Computed values

We ran DFT-PBEsol on TaWMoP3 (space group P3m1) (+4.5% uniaxial strain along [0001]) (remark: doubtful: the k-mesh, or the interpolation on it, may be too coarse) and found that its electronic DOS in a window of about ±0.2 eV centered on the Fermi energy is 0.423 states/eV per atom.